BLYP run on TaNbCN [P3m1, #156] finished: near-Fermi-level density of states (DOS, window half-width ≈ 0.2 eV) = 0.548 states/eV per atom, average band velocity magnitude at E_F = 3.710 10⁵ m/s